an O vacancy with added 2 H near the interface of amorphous Al2O3 on ZnO(11-20) (0.5 Å into the amorphous Al2O3 from interface 1) was studied in r2SCAN meta-GGA (remark: one site in one model; shallow levels aren't counted; the passivant doesn't stay bonded at the defect), where its stable charge with the Fermi level at the VBM of ZnO equals 4 e and its stable charge with the Fermi level at the CBM of ZnO equals 2 e.